Relaxed structures from a DFT study of acetic acid adsorbed on α-cristobalite SiO2(101) with 4.9 Cl per nm²

They can include metastable forms and reference structures, such as a clean host or a free molecule. Learned potentials proposed many of the starting structures, and made any amorphous part.

A slab (C2Cl8H12O58Si32), relaxed in r2SCAN+rVV10 with the first 40 atoms held:
112
Lattice="12.8567 0 0 -2.0524 12.6918 0 0 0 30" pbc="T T F"
H 7.08 2.814 5
H 3.353 5.987 5
H -0.375 9.16 5
H 8.755 12.333 5
H 1.73 0.184 5.474
H 10.859 3.357 5.474
H 7.132 6.53 5.474
H 3.405 9.703 5.474
O 5.86 1.102 6.332
O 2.133 4.275 6.332
O 11.262 7.448 6.332
O 7.535 10.621 6.332
Si 6.589 2.542 6.355
Si 2.862 5.715 6.355
Si -0.866 8.888 6.355
Si 8.264 12.061 6.355
Si 2.254 0.294 6.843
O 9.267 0.518 6.773
Si 11.383 3.467 6.843
O 5.539 3.691 6.773
Si 7.656 6.64 6.843
O 1.812 6.864 6.773
Si 3.929 9.813 6.843
O 10.941 10.037 6.773
O 0 2.816 6.898
O 9.129 5.989 6.898
O 5.402 9.162 6.898
O 1.675 12.335 6.898
Si 5.232 0.017 7.345
O 2.383 1.84 7.29
Si 1.505 3.19 7.345
O 11.512 5.013 7.29
Si 10.634 6.363 7.345
O 7.785 8.186 7.29
Si 6.907 9.536 7.345
O 4.058 11.358 7.29
O 7.806 2.577 7.414
O 4.078 5.75 7.414
O 0.351 8.923 7.414
O 9.48 12.096 7.414
Si 9.104 1.718 7.844
Si 5.376 4.891 7.842
Si 1.649 8.064 7.841
Si 10.778 11.238 7.844
O 10.407 2.675 7.865
O 6.679 5.847 7.866
O 2.952 9.02 7.866
O -0.773 12.191 7.865
O 5.272 0.643 8.837
O 1.536 3.818 8.837
O 10.667 6.997 8.832
O 6.934 10.166 8.834
O 8.912 1.111 9.325
O 5.177 4.281 9.32
O 1.45 7.451 9.318
O 10.574 10.647 9.33
Si 4.792 0.356 10.35
O 0.378 2.038 10.341
Si 1.057 3.503 10.347
O 9.465 5.249 10.343
Si 10.18 6.695 10.341
O 5.732 8.441 10.377
Si 6.47 9.876 10.351
O 2.041 11.594 10.375
O -0.111 10.133 10.746
O 11.066 0.62 10.777
Si 9.589 1.263 10.787
O 3.735 1.485 10.805
O 7.328 3.767 10.774
Si 5.852 4.423 10.781
O -0.008 4.619 10.825
O 3.603 6.936 10.773
Si 2.122 7.58 10.78
O 9.114 7.806 10.812
Si -1.602 10.756 10.793
O 5.431 11.019 10.825
O 9.732 2.815 11.203
O 5.996 5.976 11.203
O 2.262 9.13 11.215
Si 12.546 0.95 11.321
Si 8.812 4.129 11.296
O 11.442 6.745 11.347
Si 5.084 7.297 11.306
O 7.737 9.923 11.341
Si 1.365 10.463 11.299
O -1.486 12.292 11.277
O 6.04 0.422 11.369
O 2.314 3.585 11.36
O 8.627 0.516 11.838
Si 3.591 2.724 11.835
O 4.913 3.643 11.83
Si -0.146 5.877 11.833
O 1.186 6.785 11.818
Si 8.999 9.055 11.837
O 10.374 9.887 11.816
Si 5.278 12.267 11.834
Cl 12.534 1.742 13.185
Cl 8.737 4.774 13.212
Cl 5.001 7.923 13.229
Cl 1.274 11.09 13.224
O 8.741 11.757 13.376
Cl 3.329 2.068 13.725
Cl -0.429 5.277 13.738
Cl 8.702 8.384 13.721
Cl 4.979 11.62 13.738
H -1.804 11.274 14.39
C 8.965 11.622 14.557
H 7.153 11.773 14.99
C 10.312 11.42 15.171
O 7.985 11.648 15.477
H 10.292 10.564 15.844
H 10.572 12.298 15.764

A slab (C2Cl8H12O58Si32), relaxed in r2SCAN+rVV10 with the first 40 atoms held:
112
Lattice="12.8567 0 0 -2.0524 12.6918 0 0 0 30" pbc="T T F"
H 7.08 2.814 5
H 3.353 5.987 5
H -0.375 9.16 5
H 8.755 12.333 5
H 1.73 0.184 5.474
H 10.859 3.357 5.474
H 7.132 6.53 5.474
H 3.405 9.703 5.474
O 5.86 1.102 6.332
O 2.133 4.275 6.332
O 11.262 7.448 6.332
O 7.535 10.621 6.332
Si 6.589 2.542 6.355
Si 2.862 5.715 6.355
Si -0.866 8.888 6.355
Si 8.264 12.061 6.355
Si 2.254 0.294 6.843
O 9.267 0.518 6.773
Si 11.383 3.467 6.843
O 5.539 3.691 6.773
Si 7.656 6.64 6.843
O 1.812 6.864 6.773
Si 3.929 9.813 6.843
O 10.941 10.037 6.773
O 0 2.816 6.898
O 9.129 5.989 6.898
O 5.402 9.162 6.898
O 1.675 12.335 6.898
Si 5.232 0.017 7.345
O 2.383 1.84 7.29
Si 1.505 3.19 7.345
O 11.512 5.013 7.29
Si 10.634 6.363 7.345
O 7.785 8.186 7.29
Si 6.907 9.536 7.345
O 4.058 11.358 7.29
O 7.806 2.577 7.414
O 4.078 5.75 7.414
O 0.351 8.923 7.414
O 9.48 12.096 7.414
Si 9.104 1.717 7.844
Si 5.376 4.892 7.842
Si 1.649 8.064 7.841
Si 10.776 11.238 7.843
O 10.407 2.675 7.865
O 6.679 5.847 7.865
O 2.952 9.021 7.866
O -0.774 12.19 7.867
O 5.27 0.642 8.836
O 1.541 3.827 8.833
O 10.674 6.993 8.832
O 6.934 10.17 8.831
O 8.914 1.11 9.325
O 5.179 4.285 9.322
O 1.452 7.456 9.321
O 10.567 10.646 9.331
O 0.361 2.07 10.336
Si 1.056 3.528 10.343
Si 10.186 6.726 10.346
Si 4.796 0.376 10.355
O 9.448 5.293 10.383
O 5.734 8.469 10.398
Si 6.468 9.906 10.353
O 2.034 11.62 10.403
O -0.113 10.145 10.739
O 11.06 0.625 10.789
Si 9.583 1.275 10.789
O 3.741 1.516 10.793
O 7.326 3.781 10.782
Si 5.852 4.44 10.783
O -0.005 4.652 10.812
O 3.608 6.955 10.774
Si 2.127 7.597 10.782
O 9.147 7.876 10.783
Si -1.597 10.778 10.784
O 5.435 11.056 10.812
O 9.737 2.834 11.179
O 6.002 5.995 11.193
O 2.261 9.148 11.211
Si 12.544 0.972 11.308
Si 8.81 4.141 11.308
Si 5.088 7.315 11.314
O 7.741 9.964 11.337
Si 1.36 10.477 11.31
O -1.48 12.319 11.254
O 6.046 0.453 11.368
O 2.306 3.6 11.362
O 11.448 6.776 11.352
O 8.625 0.54 11.848
Si 3.59 2.744 11.833
O 4.905 3.674 11.836
Si -0.142 5.901 11.832
O 1.191 6.806 11.825
Si 8.997 9.097 11.836
O 10.375 9.949 11.852
Si 5.275 12.286 11.851
Cl 12.528 1.728 13.188
Cl 8.734 4.735 13.241
Cl 4.999 7.914 13.244
Cl 1.224 11.072 13.24
O 8.627 11.64 13.547
Cl 3.326 2.072 13.716
Cl -0.429 5.282 13.729
Cl 8.712 8.357 13.693
Cl 4.97 11.62 13.729
H 10.66 10.665 13.896
C 9.28 11.745 14.56
O 10.481 11.16 14.713
H 10.072 0.45 15.541
C 8.864 12.502 15.779
H 11.75 0.392 16.171
H 8.571 11.788 16.552

A slab (C2Cl8H12O58Si32), relaxed in r2SCAN+rVV10 with the first 40 atoms held:
112
Lattice="12.8567 0 0 -2.0524 12.6918 0 0 0 30" pbc="T T F"
H 7.08 2.814 5
H 3.353 5.987 5
H -0.375 9.16 5
H 8.755 12.333 5
H 1.73 0.184 5.474
H 10.859 3.357 5.474
H 7.132 6.53 5.474
H 3.405 9.703 5.474
O 5.86 1.102 6.332
O 2.133 4.275 6.332
O 11.262 7.448 6.332
O 7.535 10.621 6.332
Si 6.589 2.542 6.355
Si 2.862 5.715 6.355
Si -0.866 8.888 6.355
Si 8.264 12.061 6.355
Si 2.254 0.294 6.843
O 9.267 0.518 6.773
Si 11.383 3.467 6.843
O 5.539 3.691 6.773
Si 7.656 6.64 6.843
O 1.812 6.864 6.773
Si 3.929 9.813 6.843
O 10.941 10.037 6.773
O 0 2.816 6.898
O 9.129 5.989 6.898
O 5.402 9.162 6.898
O 1.675 12.335 6.898
Si 5.232 0.017 7.345
O 2.383 1.84 7.29
Si 1.505 3.19 7.345
O 11.512 5.013 7.29
Si 10.634 6.363 7.345
O 7.785 8.186 7.29
Si 6.907 9.536 7.345
O 4.058 11.358 7.29
O 7.806 2.577 7.414
O 4.078 5.75 7.414
O 0.351 8.923 7.414
O 9.48 12.096 7.414
Si 9.103 1.718 7.841
Si 5.376 4.893 7.844
Si 1.65 8.064 7.844
Si 10.778 11.237 7.841
O 10.407 2.674 7.867
O 6.682 5.845 7.865
O 2.952 9.021 7.865
O -0.775 12.193 7.866
O 5.265 0.651 8.832
O 1.532 3.82 8.834
O 10.673 6.989 8.837
O 6.938 10.165 8.837
O 8.905 1.105 9.318
O 5.172 4.302 9.33
O 1.458 7.457 9.325
O 10.579 10.627 9.32
Si 4.779 0.348 10.341
Si 10.194 6.701 10.35
O 5.783 8.381 10.339
Si 6.46 9.847 10.347
O 2.012 11.593 10.342
O 0.331 2.094 10.376
Si 1.069 3.529 10.351
O 9.498 5.247 10.376
O 7.344 3.788 10.745
O 11.058 0.59 10.773
Si 9.577 1.234 10.78
O 3.711 1.457 10.813
Si 5.853 4.409 10.793
O 0.029 4.67 10.826
O 3.612 6.967 10.775
Si 2.136 7.608 10.787
O 9.137 7.829 10.807
O -0.126 10.113 10.773
Si -1.602 10.768 10.781
O 5.395 10.963 10.827
O 9.716 2.783 11.216
O 2.277 9.159 11.205
O -1.458 12.32 11.204
O 6.041 0.398 11.346
Si 12.539 0.951 11.305
O 2.336 3.575 11.341
Si 8.82 4.116 11.299
O 5.968 5.945 11.279
Si 5.093 7.295 11.321
Si 1.358 10.474 11.296
O 11.445 6.768 11.368
O 7.717 9.93 11.359
O 8.641 0.436 11.817
Si 3.597 2.708 11.837
O 4.973 3.538 11.814
Si -0.123 5.92 11.834
O 1.175 6.859 11.837
Si 8.994 9.069 11.836
O 10.317 9.986 11.83
Si 5.257 12.222 11.833
Cl 12.456 1.577 13.229
Cl 8.728 4.743 13.224
Cl 5.08 8.093 13.182
Cl 1.281 11.121 13.211
O 3.352 5.412 13.374
Cl 3.301 2.038 13.722
Cl -0.425 5.275 13.738
Cl 8.731 8.415 13.726
Cl 4.973 11.625 13.739
H 5.676 5.051 14.409
C 3.569 5.283 14.558
H 1.75 5.388 14.977
C 4.915 5.106 15.182
O 2.582 5.284 15.469
H 4.923 4.201 15.789
H 5.122 5.946 15.847

A slab (C2Cl8H12O58Si32), relaxed in r2SCAN+rVV10 with the first 40 atoms held:
112
Lattice="12.8567 0 0 -2.0524 12.6918 0 0 0 30" pbc="T T F"
H 7.08 2.814 5
H 3.353 5.987 5
H -0.375 9.16 5
H 8.755 12.333 5
H 1.73 0.184 5.474
H 10.859 3.357 5.474
H 7.132 6.53 5.474
H 3.405 9.703 5.474
O 5.86 1.102 6.332
O 2.133 4.275 6.332
O 11.262 7.448 6.332
O 7.535 10.621 6.332
Si 6.589 2.542 6.355
Si 2.862 5.715 6.355
Si -0.866 8.888 6.355
Si 8.264 12.061 6.355
Si 2.254 0.294 6.843
O 9.267 0.518 6.773
Si 11.383 3.467 6.843
O 5.539 3.691 6.773
Si 7.656 6.64 6.843
O 1.812 6.864 6.773
Si 3.929 9.813 6.843
O 10.941 10.037 6.773
O 0 2.816 6.898
O 9.129 5.989 6.898
O 5.402 9.162 6.898
O 1.675 12.335 6.898
Si 5.232 0.017 7.345
O 2.383 1.84 7.29
Si 1.505 3.19 7.345
O 11.512 5.013 7.29
Si 10.634 6.363 7.345
O 7.785 8.186 7.29
Si 6.907 9.536 7.345
O 4.058 11.358 7.29
O 7.806 2.577 7.414
O 4.078 5.75 7.414
O 0.351 8.923 7.414
O 9.48 12.096 7.414
Si 9.103 1.718 7.841
Si 5.376 4.892 7.844
Si 1.65 8.064 7.843
Si 10.778 11.238 7.841
O 10.407 2.674 7.866
O 6.681 5.846 7.865
O 2.952 9.021 7.865
O -0.775 12.193 7.866
O 5.262 0.643 8.835
O 1.54 3.815 8.837
O 10.667 6.992 8.835
O 6.941 10.173 8.833
O 8.904 1.108 9.32
O 5.174 4.296 9.329
O 1.458 7.457 9.324
O 10.578 10.63 9.32
Si 4.767 0.378 10.348
Si 1.047 3.55 10.349
Si 10.175 6.722 10.347
O 5.738 8.427 10.332
Si 6.444 9.879 10.341
O 0.301 2.118 10.381
O 9.461 5.276 10.382
O 1.981 11.634 10.39
O 11.045 0.599 10.792
Si 9.569 1.256 10.785
O 3.72 1.522 10.785
O 7.327 3.788 10.773
Si 5.846 4.435 10.793
O 0.013 4.709 10.787
O 3.599 6.971 10.8
Si 2.123 7.616 10.79
O 9.127 7.866 10.787
O -0.14 10.123 10.789
Si -1.613 10.785 10.783
O 5.391 11.014 10.803
O 9.715 2.809 11.2
O 5.981 5.983 11.23
O 2.269 9.173 11.194
O -1.461 12.341 11.19
Si 12.529 0.965 11.311
Si 8.808 4.134 11.31
Si 5.088 7.319 11.313
Si 1.343 10.482 11.314
O 6.024 0.433 11.358
O 2.292 3.594 11.371
O 11.422 6.792 11.367
O 7.691 9.947 11.367
O 8.624 0.478 11.829
Si 3.582 2.752 11.831
O 4.93 3.621 11.832
Si -0.149 5.934 11.828
O 1.152 6.879 11.84
Si 8.977 9.092 11.832
O 10.293 10.022 11.833
Si 5.246 12.255 11.831
Cl 12.464 1.576 13.24
Cl 8.73 4.748 13.237
Cl 5.112 8.069 13.191
Cl 1.265 11.069 13.251
O 3.231 5.414 13.525
Cl 3.323 1.975 13.693
Cl -0.437 5.25 13.707
Cl 8.731 8.419 13.717
Cl 4.962 11.621 13.725
H 2.268 7.688 14.313
C 2.787 5.649 14.626
H 2.883 3.852 15.136
C 2.401 6.998 15.142
O 2.609 4.687 15.55
H 1.495 6.935 15.742
H 3.202 7.368 15.785
